{"formula": "ordered Hf0.5Zr0.5O2", "sg": "Pc, monoclinic", "case": "W(Hf), polar orthorhombic phase, Hf and Zr in alternate (001) planes, charge -2, spin 1, about C1 symmetry, nucleus: O with 1 Hf at 2.10 Å, 1 W at 2.10 Å and 2 Zr at 2.14 to 2.20 Å, 2.1 Å from the atom with the most spin", "xc": "PBEsol on HSE06 geometries", "remark": "this charge is never the stable one", "isotropic ¹⁷O hyperfine coupling a [MHz]": 0.95, "axial ¹⁷O hyperfine coupling b (A∥ = a + 2b) [MHz]": 1.91, "quadrupole coupling eQVzz/h of ¹⁷O [MHz]": -1.48, "net spin on the atom (in its Voronoi cell) [electrons]": 0.057}
{"formula": "HfO2", "sg": "Pca21", "case": "Al on Hf's site next to Ta on Hf's site, charge +1, spin 1/2, about C1 symmetry, nucleus: O with 1 Al at 1.95 Å and 2 Hf at 2.33 to 2.46 Å, with the most spin", "xc": "r2SCAN on HSE06 geometries", "remark": "the electron may be partly the host's own; in a test radical the isotropic part was over 25% off the all-electron value", "isotropic ¹⁷O hyperfine coupling a [MHz]": -89.8, "axial ¹⁷O hyperfine coupling b (A∥ = a + 2b) [MHz]": -109}
{"formula": "rutile GeO2", "sg": "P42/mnm, tetragonal", "case": "Fe(Ge), charge +1, spin 3/2, about D2h symmetry, nucleus: O with 1 Fe at 1.84 Å and 2 Ge at 1.90 to 1.97 Å, 1.84 Å from the atom with the most spin, mean of 4 alike", "xc": "DD-PBE0 on HSE06 geometries", "isotropic ¹⁷O hyperfine coupling a [MHz]": -5.55, "axial ¹⁷O hyperfine coupling b (A∥ = a + 2b) [MHz]": -6.11, "quadrupole coupling eQVzz/h of ¹⁷O [MHz]": 7.78, "net spin on the atom (in its Voronoi cell) [electrons]": 0.037}
{"formula": "tetragonal SrTiO3", "sg": "I4/mcm", "case": "Rh on Ti's site, charge 0, spin 1/2, about C1 symmetry, nucleus: O with 2 Ti at 1.93 to 1.98 Å and 2 Sr at 2.64 to 2.68 Å, 4.26 Å from the atom with the most spin", "xc": "DD-PBE0 on HSE06 geometries", "remark": "some of the distortion may be the host's own", "isotropic ¹⁷O hyperfine coupling a [MHz]": -1.14, "axial ¹⁷O hyperfine coupling b (A∥ = a + 2b) [MHz]": -1.29, "quadrupole coupling eQVzz/h of ¹⁷O [MHz]": -1.15, "net spin on the atom (in its Voronoi cell) [electrons]": 0.007}
{"formula": "α-Al2O3", "case": "Cu(i)–Ca(Al), charge -1, spin 1/2, about C3 symmetry, nucleus: O with 3 Al at 1.79 to 1.88 Å and 1 Cu at 2.10 Å, 2.46 Å from the atom with the most spin, mean of 3 alike", "xc": "DD-PBE0 on HSE06 geometries", "remark": "this charge is never the stable one", "isotropic ¹⁷O hyperfine coupling a [MHz]": -166, "axial ¹⁷O hyperfine coupling b (A∥ = a + 2b) [MHz]": -14.5, "net spin on the atom (in its Voronoi cell) [electrons]": 0.102}
{"formula": "β-Ga2O3", "case": "Ca(Ga), charge 0, spin 1/2, on the Ga site with 6 O at a mean 2.00 Å, about C1 symmetry, nucleus: O with 3 Ga at 1.84 to 1.97 Å, 2.81 Å from the atom with the most spin", "xc": "DD-PBE0 on HSE06 geometries", "isotropic ¹⁷O hyperfine coupling a [MHz]": -12.1, "axial ¹⁷O hyperfine coupling b (A∥ = a + 2b) [MHz]": -9.47, "quadrupole coupling eQVzz/h of ¹⁷O [MHz]": 4.36, "net spin on the atom (in its Voronoi cell) [electrons]": 0.052}
{"formula": "monoclinic ZrO2", "sg": "P21/c, monoclinic", "case": "vanadium-on-Zr substitution, charge -1, spin 1, about C1 symmetry, nucleus: O with 2 Zr at 2.03 to 2.05 Å and 1 V at 2.05 Å, 2.05 Å from the atom with the most spin", "xc": "PBEsol on HSE06 geometries", "isotropic ¹⁷O hyperfine coupling a [MHz]": 0.99, "axial ¹⁷O hyperfine coupling b (A∥ = a + 2b) [MHz]": 1.05, "net spin on the atom (in its Voronoi cell) [electrons]": 0.006}
{"formula": "anatase TiO2", "case": "Y(Ti), charge 0, spin 1/2, about C2v symmetry, nucleus: O with 3 Ti at 1.91 to 2.00 Å, 2.67 Å from the atom with the most spin, mean of 4 alike", "xc": "r2SCAN on HSE06 geometries", "remark": "a lower, rearranged state exists; in a test radical the isotropic part was over 25% off the all-electron value", "isotropic ¹⁷O hyperfine coupling a [MHz]": -11.8, "axial ¹⁷O hyperfine coupling b (A∥ = a + 2b) [MHz]": -7.98}
{"formula": "HfSiO4", "sg": "I41/amd, tetragonal", "case": "V(O)–Ti(Hf), charge -2, spin 1, about Cs symmetry, nucleus: O with 1 Si at 1.69 Å and 2 Hf at 2.14 to 2.22 Å, 3.97 Å from the atom with the most spin", "xc": "DFT-HSE06", "isotropic ¹⁷O hyperfine coupling a [MHz]": 3.97, "axial ¹⁷O hyperfine coupling b (A∥ = a + 2b) [MHz]": -0.20, "quadrupole coupling eQVzz/h of ¹⁷O [MHz]": -2.68, "field-gradient asymmetry η": 0.82, "net spin on the atom (in its Voronoi cell) [electrons]": -0.001, "net s spin on the atom (in its PAW sphere) [electrons]": -0.001}
{"formula": "B1 MgO", "case": "V(O)–Ga(Mg), charge 0, spin 1/2, about C4v symmetry, nucleus: O with 5 Mg at 2.09 to 2.10 Å and 1 Ga at 2.34 Å, 2.34 Å from the atom with the most spin", "xc": "DD-PBE0 on HSE06 geometries", "isotropic ¹⁷O hyperfine coupling a [MHz]": -63.2, "axial ¹⁷O hyperfine coupling b (A∥ = a + 2b) [MHz]": -6.54, "quadrupole coupling eQVzz/h of ¹⁷O [MHz]": -0.96, "net spin on the atom (in its Voronoi cell) [electrons]": 0.046}
{"formula": "alpha-quartz SiO2", "sg": "P3221", "case": "As on Si's site next to Zr on Si's site, charge 0, spin 1/2, about C1 symmetry, nucleus: O with 1 Si at 1.63 Å and 1 As at 1.79 Å, 1.79 Å from the atom with the most spin", "xc": "DD-PBE0 on HSE06 geometries", "remark": "this charge is never the stable one", "isotropic ¹⁷O hyperfine coupling a [MHz]": -144, "axial ¹⁷O hyperfine coupling b (A∥ = a + 2b) [MHz]": -31.8, "quadrupole coupling eQVzz/h of ¹⁷O [MHz]": -6.70, "net spin on the atom (in its Voronoi cell) [electrons]": 0.184}
{"formula": "rutile SnO2", "sg": "P42/mnm", "case": "Zn on Sn's site next to Zn on Sn's site, charge -3, spin 1/2, about Cs symmetry, nucleus: O with 1 Sn at 2.10 Å and 2 Zn at 2.15 to 2.21 Å, with the most spin", "xc": "DFT-HSE06", "isotropic ¹⁷O hyperfine coupling a [MHz]": -48.2, "axial ¹⁷O hyperfine coupling b (A∥ = a + 2b) [MHz]": -136, "quadrupole coupling eQVzz/h of ¹⁷O [MHz]": -14.7, "field-gradient asymmetry η": 0.34, "net spin on the atom (in its Voronoi cell) [electrons]": 0.946, "net s spin on the atom (in its PAW sphere) [electrons]": 0.013}
{"formula": "cubic In2O3", "case": "N(O)–Al(In), charge 0, spin 1/2, on the In site with 6 O at a mean 2.18 Å, about C1 symmetry, nucleus: O with 4 In at 2.16 to 2.24 Å, 2.97 Å from the atom with the most spin", "xc": "r2SCAN on HSE06 geometries", "remark": "in a test radical the isotropic part was over 25% off the all-electron value", "isotropic ¹⁷O hyperfine coupling a [MHz]": -3.95, "axial ¹⁷O hyperfine coupling b (A∥ = a + 2b) [MHz]": -4.81}